DFT results

With PET-OMAD-S (machine-learned potential), we obtain for A15 Nb3Te an incompressibility of 173 GPa.